crystal, symmetry, case, functional, result
Ta3W3B4, Cm, -, vdW-DF3-opt2, density of states within about 0.4 eV of the Fermi level 0.330 states/eV per atom
tetragonal Cu4Rh2La, I4/mmm, "La_Rh^{0}, 28-atom supercell", r2SCAN meta-GGA, density of states within about 0.4 eV of the Fermi level 0.634 states/eV per atom
Mg2Rh, I4/mcm, "Ag substituting for Mg, 1 in 16", r2SCAN meta-GGA, density of states within about 0.4 eV of the Fermi level 0.417 states/eV per atom
tetragonal Ir5ZrP, P4/mmm, "Hf_Zr, site fraction 1/4", DFT-LDA, density of states within about 0.4 eV of the Fermi level 0.613 states/eV per atom
tetragonal ordered YTe0.5Se0.5, P4mm, "Br_Te, site fraction 1/8", r2SCAN+SOC, density of states within about 0.4 eV of the Fermi level 0.470 states/eV per atom
tetragonal Sn2Nb, I4/mcm, -, r2SCAN+rVV10, density of states within about 0.4 eV of the Fermi level 0.550 states/eV per atom
orthorhombic ordered Ta0.75Nb0.25Co3, Cmmm, "V_Ta^{0} (site 1 of 2), 32-atom supercell", DFT (PBEsol), density of states within about 0.4 eV of the Fermi level 1.180 states/eV per atom; spin polarisation near the Fermi level -40.32 %; net spin moment of the cell 17.07 μB; largest spin moment on one atom 1.116 μB
tetragonal In3Au2Sb, P-4m2, "Zn_Au, site fraction 1/8", r2SCAN meta-GGA, density of states within about 0.4 eV of the Fermi level 0.348 states/eV per atom